With DFT-PBEsol, we obtain for Heusler Ni2MnGe (Fm-3m, #225) a magnetization M of 1.0 Bohr magnetons per atom.